crystal	space group	system	theory	remark	result
Cd₂NiO₃	P3̄m1	-	SevenNet-l3i5 (machine-learned potential)	-	single-crystal elastic constant C44 44.94 GPa; isotropic Poisson ratio (VRH) 0.369; vL (polycrystal) 5.429 km s⁻¹; isotropic aggregate VS 2.470 km s⁻¹; elastic-constant Debye temperature TD 360.6 K
Eu₃SnSeTe₃	R3m	-	MACE-MPA-0 (machine-learned potential)	-	single-crystal elastic constant C44 32.25 GPa; isotropic Poisson ratio (VRH) 0.258; vL (polycrystal) 3.287 km s⁻¹; isotropic aggregate VS 1.876 km s⁻¹; elastic-constant Debye temperature TD 192.8 K
Al4P2AsSb	P3m1	-	PET-OMat-S (machine-learned potential)	-	single-crystal elastic constant C44 31.87 GPa; isotropic Poisson ratio (VRH) 0.271; HV (empirical estimate) 5.360 GPa; vL (polycrystal) 5.923 km s⁻¹; isotropic aggregate VS 3.321 km s⁻¹; elastic-constant Debye temperature TD 383.4 K
NbMoCr₂N₂	P4mm	-	SevenNet-l3i5 (machine-learned potential)	-	single-crystal elastic constant C44 34.06 GPa; isotropic Poisson ratio (VRH) 0.354; vL (polycrystal) 5.828 km s⁻¹; isotropic aggregate VS 2.767 km s⁻¹; elastic-constant Debye temperature TD 414.4 K
LaNi₄Al₂	I4/mmm	-	MACE-MPA-0 (machine-learned potential)	-	single-crystal elastic constant C44 46.85 GPa; isotropic Poisson ratio (VRH) 0.315; vL (polycrystal) 4.961 km s⁻¹; isotropic aggregate VS 2.580 km s⁻¹; elastic-constant Debye temperature TD 350.9 K
LiIrSn₂O₆	R3	-	MACE-MPA-0 (machine-learned potential)	-	single-crystal elastic constant C44 61.22 GPa; isotropic Poisson ratio (VRH) 0.275; vL (polycrystal) 4.893 km s⁻¹; isotropic aggregate VS 2.725 km s⁻¹; elastic-constant Debye temperature TD 397.0 K
Hf₃Zr₃NiSb₂	P6̄2m	-	PET-OMat-S (machine-learned potential)	-	single-crystal elastic constant C44 72.16 GPa; isotropic Poisson ratio (VRH) 0.289; vL (polycrystal) 4.471 km s⁻¹; isotropic aggregate VS 2.434 km s⁻¹; elastic-constant Debye temperature TD 292.5 K
CaZrSO₆	P312	-	PET-OMat-S (machine-learned potential)	-	single-crystal elastic constant C44 36.36 GPa; isotropic Poisson ratio (VRH) 0.302; vL (polycrystal) 6.673 km s⁻¹; isotropic aggregate VS 3.555 km s⁻¹; elastic-constant Debye temperature TD 510.6 K
GdAgOTe	P4/nmm	-	MACE-MPA-0 (machine-learned potential)	-	single-crystal elastic constant C44 22.91 GPa; isotropic Poisson ratio (VRH) 0.300; vL (polycrystal) 3.500 km s⁻¹; isotropic aggregate VS 1.870 km s⁻¹; elastic-constant Debye temperature TD 224.9 K
SrAu₄Bi₄	I4/m	-	PET-OMat-S (machine-learned potential)	-	single-crystal elastic constant C44 2.97 GPa; isotropic Poisson ratio (VRH) 0.421; vL (polycrystal) 1.990 km s⁻¹; isotropic aggregate VS 0.737 km s⁻¹; elastic-constant Debye temperature TD 81.66 K
MgCdS₂	P3̄m1	-	MACE-MPA-0 (machine-learned potential)	-	single-crystal elastic constant C44 12.69 GPa; isotropic Poisson ratio (VRH) 0.365; vL (polycrystal) 4.951 km s⁻¹; isotropic aggregate VS 2.281 km s⁻¹; elastic-constant Debye temperature TD 284.2 K
SrMgPd₂Hg	I4̄m2	fixed SrMgPd₂Zn cell	PET-MAD-S 1.6 (machine-learned potential)	-	single-crystal elastic constant C44 20.85 GPa; isotropic Poisson ratio (VRH) 0.398; vL (polycrystal) 3.716 km s⁻¹; isotropic aggregate VS 1.527 km s⁻¹; elastic-constant Debye temperature TD 187.3 K
V₃RuNi₃Si₅	R3m	-	MACE-MPA-0 (machine-learned potential)	-	single-crystal elastic constant C44 33.83 GPa; isotropic Poisson ratio (VRH) 0.389; vL (polycrystal) 5.463 km s⁻¹; isotropic aggregate VS 2.331 km s⁻¹; elastic-constant Debye temperature TD 324.2 K
Ti2RuGe2	P4/mbm	-	PET-OMat-S (machine-learned potential)	-	single-crystal elastic constant C44 87.02 GPa; isotropic Poisson ratio (VRH) 0.284; vL (polycrystal) 5.846 km s⁻¹; isotropic aggregate VS 3.209 km s⁻¹; elastic-constant Debye temperature TD 425.8 K
Hf₄Ru₂NiGa	R3̄m	-	SevenNet-0 (machine-learned potential)	-	single-crystal elastic constant C44 21.78 GPa; isotropic Poisson ratio (VRH) 0.429; vL (polycrystal) 3.673 km s⁻¹; isotropic aggregate VS 1.296 km s⁻¹; elastic-constant Debye temperature TD 169.3 K
Ti₃Mo₂Cu	P3̄m1	-	MACE-MPA-0 (machine-learned potential)	-	single-crystal elastic constant C44 49.88 GPa; isotropic Poisson ratio (VRH) 0.351; vL (polycrystal) 5.343 km s⁻¹; isotropic aggregate VS 2.560 km s⁻¹; elastic-constant Debye temperature TD 345.2 K
MgMnCu4Cd2	P4/mmm	-	PET-OMat-S (machine-learned potential)	-	single-crystal elastic constant C44 60.33 GPa; highest phonon frequency at q = 0 for the cell used in the calculation 241.3 cm^-1; isotropic Poisson ratio (VRH) 0.358; vL (polycrystal) 3.997 km s⁻¹; isotropic aggregate VS 1.877 km s⁻¹; elastic-constant Debye temperature TD 253.7 K
ZnIn2GeO6	P-6m2	-	MACE-MPA-0 (machine-learned potential)	-	single-crystal elastic constant C44 56.66 GPa; isotropic Poisson ratio (VRH) 0.343; vL (polycrystal) 5.207 km s⁻¹; isotropic aggregate VS 2.548 km s⁻¹; elastic-constant Debye temperature TD 367.2 K
CaNi₃Si₂	P6/mmm	-	PET-OMat-S (machine-learned potential)	-	single-crystal elastic constant C44 76.39 GPa; isotropic Poisson ratio (VRH) 0.272; vL (polycrystal) 6.355 km s⁻¹; isotropic aggregate VS 3.558 km s⁻¹; elastic-constant Debye temperature TD 488.7 K
Ta₅WCo₄	P4/mmm	-	PET-OMat-S (machine-learned potential)	-	single-crystal elastic constant C44 67.64 GPa; isotropic Poisson ratio (VRH) 0.362; vL (polycrystal) 4.423 km s⁻¹; isotropic aggregate VS 2.059 km s⁻¹; elastic-constant Debye temperature TD 279.3 K
Co₄LiIn₃	P4/mmm	-	PET-OMat-S (machine-learned potential)	-	single-crystal elastic constant C44 58.17 GPa; isotropic Poisson ratio (VRH) 0.345; vL (polycrystal) 4.271 km s⁻¹; isotropic aggregate VS 2.078 km s⁻¹; elastic-constant Debye temperature TD 285.9 K
Ag₃TlTiS₄	P4̄3m	-	DFT (r2SCAN)	-	single-crystal elastic constant C44 1.40 GPa; isotropic Poisson ratio (VRH) 0.441; vL (polycrystal) 2.972 km s⁻¹; isotropic aggregate VS 0.968 km s⁻¹; elastic-constant Debye temperature TD 110.9 K
Y₂Co₆Al₃B	P6̄m2	-	MACE-MPA-0 (machine-learned potential)	-	single-crystal elastic constant C44 69.46 GPa; isotropic Poisson ratio (VRH) 0.283; vL (polycrystal) 5.712 km s⁻¹; isotropic aggregate VS 3.144 km s⁻¹; elastic-constant Debye temperature TD 433.6 K
V₄C₂InSn	P6̄m2	-	hybrid DFT (HSE06)	-	single-crystal elastic constant C44 118.6 GPa
Ru₂RhNiAl₄	P4mm	-	hybrid DFT (HSE06)	-	single-crystal elastic constant C44 115.3 GPa; isotropic Poisson ratio (VRH) 0.250; vL (polycrystal) 6.961 km s⁻¹; isotropic aggregate VS 4.019 km s⁻¹; elastic-constant Debye temperature TD 567.4 K
Rh₇Co	Fm3̄m	-	HISS	not the ground state	single-crystal elastic constant C44 187.4 GPa; maximum spin magnetic moment on a single atom 2.586 μB; isotropic Poisson ratio (VRH) 0.261; vL (polycrystal) 6.207 km s⁻¹; isotropic aggregate VS 3.528 km s⁻¹; elastic-constant Debye temperature TD 491.8 K
LaCdPO	R3̄m	-	SevenNet-0 (machine-learned potential)	-	single-crystal elastic constant C44 31.01 GPa; isotropic Poisson ratio (VRH) 0.324; vL (polycrystal) 4.355 km s⁻¹; isotropic aggregate VS 2.222 km s⁻¹; elastic-constant Debye temperature TD 270.4 K
TaNbCo₄	P3̄m1	-	PET-OMat-S (machine-learned potential)	-	single-crystal elastic constant C44 75.14 GPa; isotropic Poisson ratio (VRH) 0.298; vL (polycrystal) 5.486 km s⁻¹; isotropic aggregate VS 2.942 km s⁻¹; elastic-constant Debye temperature TD 419.8 K
B₃Al₅As₃Sb₅	R3m	-	DFT-PBEsol	-	single-crystal elastic constant C44 31.89 GPa; isotropic Poisson ratio (VRH) 0.279; HV (empirical estimate) 5.336 GPa; vL (polycrystal) 5.010 km s⁻¹; isotropic aggregate VS 2.776 km s⁻¹; elastic-constant Debye temperature TD 325.4 K
Nb₇Cr	I4/mmm	-	MACE-MPA-0 (machine-learned potential)	-	single-crystal elastic constant C44 1.62 GPa; isotropic Poisson ratio (VRH) 0.452; vL (polycrystal) 4.932 km s⁻¹; isotropic aggregate VS 1.459 km s⁻¹; elastic-constant Debye temperature TD 191.3 K
TiOF₂	P4/mmm	-	MACE-MPA-0 (machine-learned potential)	-	single-crystal elastic constant C44 48.92 GPa; isotropic Poisson ratio (VRH) 0.261; vL (polycrystal) 8.951 km s⁻¹; isotropic aggregate VS 5.093 km s⁻¹; elastic-constant Debye temperature TD 690.9 K
Ba₂CdO₃	I4/mmm	-	SevenNet-l3i5 (machine-learned potential)	-	single-crystal elastic constant C44 26.82 GPa; isotropic Poisson ratio (VRH) 0.257; vL (polycrystal) 3.776 km s⁻¹; isotropic aggregate VS 2.161 km s⁻¹; elastic-constant Debye temperature TD 263.9 K